Simulation summary

With r²SCAN+rVV10, we obtain for ZrO2 (polar orthorhombic Pca2₁) doped with Na on 6.25% of the cation sublattice and charge-balanced by vacancies on 4.69% of O sites (0 GPa, Zr30Na2O61 quasirandom supercell, single configuration) an effective coordination number of Na of 5.3, a mean bond length of Na of 2.350 Å, an effective coordination number of Zr of 6.5, a mean bond length of Zr of 2.134 Å, an effective coordination number of O of 3.3 and a mean bond length of O of 2.138 Å.